Calculated properties

Q: What does r2SCAN give for a neutral Mo-on-Nb antisite (site 3 of 3) in rhombohedral Nb3Mo4 (#160) (28-atom cell)?
A: The mean outward NN displacement Δr around the defect is -0.023 Å and the greatest distance moved by any host atom is 0.026 Å.

Task: estimate the PBEsol result for melilite-type Sr2MnSi2O7.
Answer: highest spin moment of any atom 4.065 Bohr magnetons

Task: estimate the r2SCAN+D3(BJ) result for a 2D form of monoclinic HfSeTe (#8) (2 layers).
Answer: average nearest-neighbor distance 2.733 Å, thickness t measured between outermost atomic centres 10.26 Å and mean interlayer d-spacing 6.582 Å

Q: What does HSEsol give for a neutral interstitial H atom in orthorhombic ordered Zr1.25Ti0.75N (#25) (36-atom cell)?
A: The N(E) within ~0.4 eV of EF is 0.365 states/eV per atom.

Q: What does HSE06 give for Au substituting for Zn in Mg2IrZn2 (C2/c) (1 in 12) (remark: doubtful: it includes the strain energy of another functional's geometry)?
A: The substitution energy is -0.3 eV.

Q: What does PBEsol give for Mo2PtC (P-3m1)?
A: The elastic tensor component C13 is 218.8 GPa, the elastic tensor component C33 is 552.3 GPa, the elastic tensor component C44 is 141.8 GPa, the VRH Poisson's ratio is 0.307, the aggregate compressional wave velocity VP is 5.992 km s⁻¹ and the polycrystalline transverse sound velocity is 3.164 km s⁻¹.

Task: estimate the HSE06 result for a (11-20)-oriented surface of trigonal HgZn3S3Te (#156) (10.0 Å film).
Answer: valence band maximum below the vacuum level 5.8 eV

Q: What does MS-PBEl give for a Pd substitutional on Pt in tetragonal Pt2AgSe4 (#141) (1 in 8)?
A: The N(E) within ~0.4 eV of EF is 0.444 states/eV per atom.

Task: estimate the rev-vdW-DF2 result for an Al substitutional on In in hexagonal Sc3Rh2In3 (#189) (1 in 9) (remark: doubtful: it includes the strain energy of another functional's geometry).
Answer: substitution energy 0.0 eV

Q: What does rVV10 give for an I substitutional on Se (site 2 of 7) in monoclinic V2Pt2SSe7 (#6) (1 in 14)?
A: The substitution energy is -0.2 eV.

Q: What does PBEsol give for Sn6Te2Se3 (C2)?
A: The N(E) within ~0.4 eV of EF is 0.382 states/eV per atom.

Q: What does r2SCAN give for tetragonal MgYSn2 (#139)?
A: The cell volume per atom is 25 Å³/atom.

Q: What does HSE06 give for a 2D form of scandium iodide (ScI3)?
A: The calculated largest gap near EF is 3.352 eV and the calculated gap between the highest occupied and lowest unoccupied levels is 3.352 eV.

Task: estimate the r2SCAN+D3(BJ)-ATM result for a (100)-oriented surface of orthorhombic Sr2CdAs2 (#36) (8.8 Å film).
Answer: E_vac − E_CBM 3.1 eV

Task: estimate the LDA result for In substituting for Ga in Sc2GaAl2N5 (R-3m) (1 in 4) (remark: doubtful: it includes the strain energy of another functional's geometry).
Answer: substitution energy 1.5 eV

Q: What does PBEsol give for a neutral vacancy on the K sublattice in monoclinic K2NaInP2 (#15) (24-atom cell)?
A: The mean outward NN displacement Δr around the defect is -0.062 Å and the greatest distance moved by any host atom is 0.267 Å.

Q: What does HSE06 give for a La substitutional on Sc (next to 1 Co, 4 Rh, 6 Sc and 3 Zn) in rhombohedral Sc4Rh2CoZn (#166) (1 in 16)?
A: The N(E) within ~0.4 eV of EF is 0.405 states/eV per atom.

Q: What does HSE06 give for a Re substitutional on Mg in alpha-magnesium sesquicarbide (4.17% Re)?
A: The calculated largest gap near EF is 1.023 eV, the calculated gap between the highest occupied and lowest unoccupied levels is 1.023 eV, the net spin magnetic moment per cell is 1 Bohr magnetons and the highest spin moment of any atom is 0.396 Bohr magnetons.

Task: estimate the HSE06 result for H substituting for Ge in hexagonal-diamond Ge (P63/mmc) (1 in 48).
Answer: calculated gap between the highest occupied and lowest unoccupied levels 0.000 eV

Q: What does PBEsol give for a (0001)-oriented surface of hexagonal iridium (Ir) (#194) (4.4 Å film)?
A: The surface energy is 2.7 J m-2.

Task: estimate the r2SCAN result for a Bi substitutional on Ta in MAX-phase Ta2GaC (1 in 16).
Answer: lattice parameter a 3.133 Å, lattice parameter c 13.74 Å, ⟨d⟩ from the doped site to its 3 NNs 2.673 Å and change in cell volume per atom 3.068 %

Q: What does HSE06 give for an Ir substitutional on Pt (site 3 of 3) in rhombohedral Th3Pt4 (#148) (6.25% Ir)?
A: The N(E) within ~0.4 eV of EF is 0.485 states/eV per atom.

Task: estimate the HSE06 result for cubic Ba2Au (#227).
Answer: calculated bandgap energy 0.0 eV

Q: What does PBEsol give for orthorhombic GaAl2P3 (#20)?
A: The cell volume per atom is 20 Å³/atom.

Task: estimate the PBEsol result for a (001)-oriented surface of orthorhombic TaNb2Mo3 (#51) (9.6 Å film).
Answer: surface energy 3.6 J m-2

Q: What does HSE06 give for a (110)-oriented surface of orthorhombic ScCuSnS3 (#36) (3.6 Å film)?
A: The average nearest-neighbor distance is 2.355 Å, the distance between the top and bottom atomic planes of the slab is 4.133 Å and the shortest nearest-neighbor distance is 2.229 Å.

Task: estimate the HSE06 result for Mn substituting for Mo in MoIr3 (P63/mmc) (1 in 6) (remark: doubtful: it includes the strain energy of another functional's geometry).
Answer: substitution energy 0.0 eV

Q: What does HISS+SOC give for a (010)-oriented surface of orthorhombic Ta3Al (#63) (4.7 Å film)?
A: The calculated bandgap energy is 0.0 eV.
Measurements on bulk Ta3Al (phase not stated) find a band gap of 0 eV (metallic, no gap).

Task: estimate the PET-OMAD-S (machine-learned potential) result for orthorhombic Hg3STe2 (#36).
Answer: cell volume per atom 31 Å³/atom

Task: estimate the MACE-MPA-0 (machine-learned potential) result for a neutral interstitial C atom in cubic ordered Hf0.25Zr0.75P (#221) (32-atom cell, from the pure elements).
Answer: defect formation energy 2.9 eV

Task: estimate the r2SCAN+SOC result for the (100) surface of TaIr (Pmma) (20.6 Å film).
Answer: N(E) within ~0.2 eV of EF 0.681 states/eV per atom

Task: estimate the HSE12 result for a S substitutional on As (next to 2 B) in orthorhombic In2GaBAs4 (#25) (1 in 16).
Answer: calculated largest gap near EF 0.301 eV, calculated gap between the highest occupied and lowest unoccupied levels 0.203 eV, net spin magnetic moment per cell 1 Bohr magnetons and highest spin moment of any atom 0.332 Bohr magnetons